Computed values

## CoNi<sub>3</sub>Si<sub>8</sub> [Pmmm], V<sub>Ni</sub>[0] center (site 1 of 2), 24-atom cell, μ<sub>i</sub> = μ<sub>i</sub>(pure element)
LDA results
remark: doubtful: it includes the strain energy of another functional's geometry
E<sub>form</sub>: 2.7 eV

## LaY<sub>2</sub>ScO<sub>6</sub> [R3], Y<sub>La</sub>[0] center, 40-atom cell, μ<sub>i</sub> = μ<sub>i</sub>(pure element)
PET-MAD-S 1.6 (machine-learned potential) results
E<sub>form</sub>: -0.2 eV

## t-Se, V<sub>Se</sub>[0] center, 27-atom cell, μ<sub>i</sub> = μ<sub>i</sub>(pure element)
PET-OMat-S+D3(BJ) (machine-learned potential) results
E<sub>form</sub>: 1.2 eV

## LaB<sub>6</sub> [Pm-3m], O<sub>i</sub>[0] center, 28-site supercell, μ_B at the B-rich limit
PBE results
remark: doubtful: it includes the strain energy of another functional's geometry
E<sub>form</sub>: 0.7 eV

## TiMoSi2 [Pmn21], neutral Mo-on-Ti antisite, 32-atom cell, from the pure elements
PET-OMAD-S (machine-learned potential) results
E<sub>form</sub>: 1.0 eV

## antiperovskite La<sub>3</sub>InC, V<sub>In</sub>[0] center, 40-atom cell, μ<sub>i</sub> = μ<sub>i</sub>(pure element)
revPBE results
remark: doubtful: it includes the strain energy of another functional's geometry
E<sub>form</sub>: 2.9 eV

## AgHF2 [R-3m], neutral Ag vacancy, 52-atom cell, from the pure elements
SevenNet-l3i5+D3(BJ) (machine-learned potential) results
E<sub>form</sub>: 0.3 eV

## D019 WCo<sub>3</sub> [P6<sub>3</sub>/mmc], B<sub>i</sub>[0] center, 24-site supercell, μ_W at the W-rich limit
MACE-MPA-0 (machine-learned potential) results
E<sub>form</sub>: 0.8 eV

## CdSn<sub>2</sub>Te<sub>3</sub> [P-3m1], Te<sub>Cd</sub>[0] center, 24-atom cell, μ<sub>i</sub> = μ<sub>i</sub>(pure element)
r2SCAN results
remark: doubtful
E<sub>form</sub>: 1.6 eV

## Na<sub>4</sub>Pd<sub>3</sub>AuPb<sub>4</sub> [C222], Pd<sub>Na</sub>[0] center, 24-atom cell, μ<sub>i</sub> = μ<sub>i</sub>(pure element)
r2SCAN results
remark: doubtful: it includes the strain energy of another functional's geometry
E<sub>form</sub>: 0.7 eV

## In<sub>4</sub>N<sub>2</sub>PAs [I-42m], P<sub>As</sub>[0] center, 32-atom cell, μ<sub>i</sub> = μ<sub>i</sub>(pure element)
LDA results
remark: doubtful: it includes the strain energy of another functional's geometry
E<sub>form</sub>: -0.2 eV

## In<sub>2</sub>Ga<sub>3</sub>AlAs<sub>6</sub> [Pm], As<sub>In</sub>[0] center (site 1 of 2), 24-atom cell, μ<sub>i</sub> = μ<sub>i</sub>(pure element)
MACE-MPA-0 (machine-learned potential) results
E<sub>form</sub>: 1.3 eV

## RuPdSi<sub>4</sub> [R-3m], Pd<sub>i</sub>[0] center, 24-atom cell, μ<sub>i</sub> = μ<sub>i</sub>(pure element)
PBE results
E<sub>form</sub>: -0.3 eV

## ordered Ta<sub>0.5</sub>Nb<sub>0.5</sub>C [R-3m], Ta<sub>Nb</sub>[0] center, 28-atom cell, μ<sub>i</sub> = μ<sub>i</sub>(pure element)
MACE-MPA-0 (machine-learned potential) results
E<sub>form</sub>: -0.2 eV

## CsLiSO<sub>4</sub> [P6<sub>3</sub>], V<sub>S</sub>[0] center, 28-atom cell, μ<sub>i</sub> = μ<sub>i</sub>(pure element)
SevenNet-0 (machine-learned potential) results
E<sub>form</sub>: 14.0 eV

## IrNi<sub>7</sub>Ge<sub>2</sub>Si<sub>6</sub> [Pm], Si<sub>Ge</sub>[0] center (next to 1 Ir, 5 Ni and 2 Si), 32-atom cell, μ<sub>i</sub> = μ<sub>i</sub>(pure element)
PBE results
E<sub>form</sub>: -0.5 eV